P21/c monoclinic phase of ZrO2 with Y dopants on 6.25% of cation sites and Ta co-dopants on 6.25%, polar-phase (001) in-plane lattice, ε∥ = 0%, this phase in its lowest-energy epitaxial orientation, single quasirandom Zr28Y2Ta2O64 supercell / r²SCAN+rVV10 / mean Born effective charge of Y 3.99 e / mean Born effective charge of Zr 5.30 e / mean Born effective charge of Ta 6.31 e / mean Born effective charge of O -2.64 e
tetragonal (P42/nmc) ZrO2 with Y on 12.5% of the cation sites, Ti on 6.25% of the cation sites and compensating vacancies on 3.12% of the O sites, stress-free, one quasi-random Zr26Y4Ti2O62 cell / r²SCAN+rVV10 (remark: the tetragonal cell is distorted, and is tetragonal only on average; the cell is held, and may deform if free) / mean Born effective charge of Y 3.99 e / mean Born effective charge of Zr 5.42 e / mean Born effective charge of Ti 5.12 e / mean Born effective charge of O -2.69 e
P21/c ZrO2 with 12.5% of the cations replaced by Y, charge-balanced by O vacancies at 3.12% site concentration, polar-phase (111) in-plane lattice, ε∥ = +2%, this phase in its lowest-energy epitaxial orientation, single quasirandom Zr28Y4O62 supercell / r²SCAN+rVV10 / mean Born effective charge of Y 3.98 e / mean Born effective charge of Zr 5.24 e / mean Born effective charge of O -2.62 e
P21/c HfO2 with 6.25% of the cations replaced by Y, charge-balanced by O vacancies at 1.56% site concentration, polar-phase (001) in-plane lattice, ε∥ = +3%, this phase in its lowest-energy epitaxial orientation, single quasirandom Hf30Y2O63 supercell / r²SCAN+rVV10 / mean Born effective charge of Y 3.90 e / mean Born effective charge of Hf 5.09 e / mean Born effective charge of O -2.55 e
P21/c ZrO2 with 6.25% of the cations replaced by Y, charge-balanced by O vacancies at 1.56% site concentration, polar-phase (111) in-plane lattice, ε∥ = +3%, this phase in its lowest-energy epitaxial orientation, single quasirandom Zr30Y2O63 supercell / r²SCAN+rVV10 / mean Born effective charge of Y 3.95 e / mean Born effective charge of Zr 5.28 e / mean Born effective charge of O -2.64 e
Hf0.5Zr0.5O2 (polar orthorhombic, Pca2_1) co-doped with Y on 6.25% and Sc on 6.25% of cation sites, with charge-compensating vacancies on 3.12% of the O sublattice, fully relaxed Hf14Zr14Y2Sc2O62 supercell, one special quasi-random structure / r²SCAN+rVV10 (remark: the polar phase is strongly distorted) / mean Born effective charge of Y 3.94 e / mean Born effective charge of Hf 5.19 e / mean Born effective charge of Zr 5.31 e / mean Born effective charge of Sc 3.89 e / mean Born effective charge of O -2.62 e
monoclinic (P21/c) HfO2 with Y on 6.25% of the cation sites and Ta on 6.25% of the cation sites, clamped to the polar phase's (001) plane at +2% biaxial strain, in its own lowest orientation, one quasi-random Hf28Y2Ta2O64 cell / r²SCAN+rVV10 / mean Born effective charge of Y 3.96 e / mean Born effective charge of Hf 5.15 e / mean Born effective charge of Ta 6.20 e / mean Born effective charge of O -2.57 e
HfO2, tetragonal, S.G. P42/nmc, cation sites 6.25% Y and 6.25% Nb, polar-phase (001) in-plane lattice, ε∥ = -2%, this phase in its lowest-energy epitaxial orientation, single quasirandom Hf28Y2Nb2O64 supercell / r²SCAN+rVV10 (remark: the tetragonal cell is distorted, and is tetragonal only on average) / mean Born effective charge of Y 3.98 e / mean Born effective charge of Hf 5.24 e / mean Born effective charge of Nb 6.07 e / mean Born effective charge of O -2.61 e
Y-doped, O-deficient tetragonal Hf0.5Zr0.5O2 (P42/nmc) with Y on 6.25% of cation sites and compensating vacancies on 1.56% of O sites, polar-phase (001) in-plane lattice, ε∥ = +1%, this phase in its lowest-energy epitaxial orientation, single quasirandom Hf15Zr15Y2O63 supercell / r²SCAN+rVV10 (remark: the tetragonal cell is distorted, and is tetragonal only on average) / mean Born effective charge of Y 3.96 e / mean Born effective charge of Hf 5.21 e / mean Born effective charge of Zr 5.31 e / mean Born effective charge of O -2.63 e
tetragonal P42/nmc phase of ZrO2 with Y on 6.25% of the cation sublattice, 1.56% of O sites vacant for charge compensation and a further 3.12% vacant without compensation, fully relaxed Zr30Y2O61 supercell, one special quasi-random structure / r²SCAN+rVV10 / mean Born effective charge of Y 4.02 e / mean Born effective charge of Zr 5.31 e / mean Born effective charge of O -2.74 e
P21/c HfO2 with 12.5% of the cations replaced by Y, charge-balanced by O vacancies at 3.12% site concentration, fully relaxed Hf28Y4O62 supercell, one special quasi-random structure / r²SCAN+rVV10 / mean Born effective charge of Y 3.91 e / mean Born effective charge of Hf 5.06 e / mean Born effective charge of O -2.54 e
P21/c monoclinic phase of Hf0.5Zr0.5O2 with Y dopants on 12.5% of cation sites and W co-dopants on 6.25%, fully relaxed Hf13Zr13Y4W2O64 supercell, one special quasi-random structure / r²SCAN+rVV10 / mean Born effective charge of Y 3.99 e / mean Born effective charge of Hf 5.23 e / mean Born effective charge of Zr 5.26 e / mean Born effective charge of W 6.72 e / mean Born effective charge of O -2.59 e
monoclinic (P21/c) ZrO2 with Y on 3.12% and Ga on 3.12% of cation sites and compensating vacancies on 1.56% of O sites, fully relaxed Zr30YGaO63 supercell, one special quasi-random structure / r²SCAN+rVV10 / mean Born effective charge of Y 3.95 e / mean Born effective charge of Zr 5.26 e / mean Born effective charge of Ga 3.57 e / mean Born effective charge of O -2.62 e
Hf0.5Zr0.5O2:(Y,Nb) in the polar Pca2₁ phase, on 12.5% and 12.5% of cation sites respectively, fully relaxed Hf12Zr12Y4Nb4O64 supercell, one special quasi-random structure / r²SCAN+rVV10 / mean Born effective charge of Y 4.01 e / mean Born effective charge of Hf 5.28 e / mean Born effective charge of Zr 5.38 e / mean Born effective charge of Nb 6.23 e / mean Born effective charge of O -2.64 e
monoclinic (P21/c) ZrO2 with Y on 6.25% and Ge on 3.12% of cation sites and compensating vacancies on 1.56% of O sites, fully relaxed Zr29Y2GeO63 supercell, one special quasi-random structure / r²SCAN+rVV10 / mean Born effective charge of Y 3.96 e / mean Born effective charge of Zr 5.26 e / mean Born effective charge of Ge 3.99 e / mean Born effective charge of O -2.61 e
Hf0.5Zr0.5O2, tetragonal, S.G. P42/nmc, cation sites 6.25% Y and 6.25% Ta, fully relaxed Hf14Zr14Y2Ta2O64 supercell, one special quasi-random structure / r²SCAN+rVV10 / mean Born effective charge of Y 4.01 e / mean Born effective charge of Hf 5.31 e / mean Born effective charge of Zr 5.41 e / mean Born effective charge of Ta 6.12 e / mean Born effective charge of O -2.66 e